DFT results

optPBE-vdW predicts that AuPd2InSn2 (space group P-3m1) has a density of states within about 0.2 eV of the Fermi level of 0.396 states/eV per atom.
LDA predicts that Ru5Co7 (space group P-6m2) (remark: doubtful: it includes the strain energy of another functional's geometry) has a formation energy of 0.1 eV/atom.
r2SCAN gives Cs2RbKCd4P4 (space group C2/m) a hole mass (harmonic mean over directions) of 0.136 m_e and an energy of mixing from CsKCd2P2 and CsRbCd2P2 in the P-3m1 structure of 2.027 meV/atom.
rSCAN predicts that KNaNb2O6 (space group P4/mmm) (remark: doubtful: it includes the strain energy of another functional's geometry) has a formation energy of -2.6 eV/atom.
PBEsol gives a (100) thin film of Mn2ZrGe2 (about 8 Å thick (on the ordered crystal's own axes), with Ti for the outermost Mn) a net magnetic moment of 0.0 μB/atom.
LDA predicts that platinum replacing silver in Ba4Ag2Ga (space group R-3m) (1 in 8) (remark: doubtful: it includes the strain energy of another functional's geometry) has a substitution energy of -1.2 eV.
r2SCAN predicts that the (101) surface of Ti5Te4 (space group I4/m) (6.9 Å film) has a calculated band gap of 0.0 eV.
r2SCAN+rVV10 predicts that a neutral copper interstitial in SrNi2TeO6 (space group R3) (40-atom cell) has a net spin moment of the cell of 1 μB and a largest spin moment on one atom of 1.611 μB.
r2SCAN gives the (11-20) surface of Na2Li2SrP2 (space group R-3m) (8.8 Å film) an ionization energy of 3.6 eV.
PBEsol predicts that a (100) thin film of ScPd2Cu (about 10 Å thick ({110} on the underlying tetragonal axes), with Ag for the outermost Cu) has a mean distance to the nearest neighbour of 2.678 Å, a height between the outermost atoms of 8.576 Å and a distance from a replaced site to the nearest atom of the rest of the film of 2.781 Å.
PBEsol gives indium replacing zinc in Hg2Zn2SeTe3 (space group P-4m2) (1 in 8) a substitution energy of 0.7 eV.
WC predicts that the (11-20) facet of CdGaSbTe (space group R3m) (8.8 Å film) (remark: doubtful: it includes the strain energy of another functional's geometry) has a surface energy of 0.4 J/m2.